Simulation summary

rock-salt ZrP, compare: structure by BEEF-vdW -> formation energy in BEEF-vdW -1.346 eV per atom, spread of the formation energy over BEEF-vdW's ensemble 0.180 eV per atom, spread of the energy above the lower structure in its try's report 13 meV per atom, share of the ensemble in which it lies below the lower structure in its try's report 0.0 %
Sc2NS (P63/mmc), compare: mixture by BEEF-vdW -> formation energy in BEEF-vdW -1.865 eV per atom, spread of the formation energy over BEEF-vdW's ensemble 0.210 eV per atom, spread of the energy above the mixture of its competing phases 10 meV per atom, share of the ensemble in which it lies below the mixture of its competing phases 2 %
Li4(O2)F3 (R-3m), compare: mixture by BEEF-vdW -> formation energy in BEEF-vdW -2.362 eV per atom, spread of the formation energy over BEEF-vdW's ensemble 0.220 eV per atom, spread of the energy above the mixture of its competing phases 11 meV per atom, share of the ensemble in which it lies below the mixture of its competing phases 2 %
Rh2CaP2 (I4/mmm), compare: structure by BEEF-vdW -> formation energy in BEEF-vdW -0.934 eV per atom, spread of the formation energy over BEEF-vdW's ensemble 0.105 eV per atom, spread of the energy above the lower structure in its try's report 50 meV per atom, share of the ensemble in which it lies below the lower structure in its try's report 41 %
CuLa2 (C2/m), compare: structure by BEEF-vdW -> formation energy in BEEF-vdW -0.102 eV per atom, spread of the formation energy over BEEF-vdW's ensemble 0.052 eV per atom, spread of the energy above the lower structure in its try's report 18 meV per atom, share of the ensemble in which it lies below the lower structure in its try's report 7 %
CoMoB (Pnma), compare: mixture by BEEF-vdW -> formation energy in BEEF-vdW -0.410 eV per atom, spread of the formation energy over BEEF-vdW's ensemble 0.092 eV per atom, spread of the energy above the mixture of its competing phases 22 meV per atom, share of the ensemble in which it lies below the mixture of its competing phases 71 %
Li2Ag3 (R-3m), compare: elements by BEEF-vdW -> formation energy in BEEF-vdW -0.130 eV per atom, spread of the formation energy over BEEF-vdW's ensemble 0.063 eV per atom
Ca2InS3 (I4/mmm), compare: mixture by BEEF-vdW -> formation energy in BEEF-vdW -1.627 eV per atom, spread of the formation energy over BEEF-vdW's ensemble 0.193 eV per atom, spread of the energy above the mixture of its competing phases 13 meV per atom, share of the ensemble in which it lies below the mixture of its competing phases 0.0 %
La2GeSiTe (R3m), compare: mixture by BEEF-vdW -> formation energy in BEEF-vdW -1.045 eV per atom, spread of the formation energy over BEEF-vdW's ensemble 0.128 eV per atom, spread of the energy above the mixture of its competing phases 6 meV per atom, share of the ensemble in which it lies below the mixture of its competing phases 0.0 %
OsRuZr4Si4 (Cm), compare: unasked by BEEF-vdW -> formation energy in BEEF-vdW -0.872 eV per atom, spread of the formation energy over BEEF-vdW's ensemble 0.138 eV per atom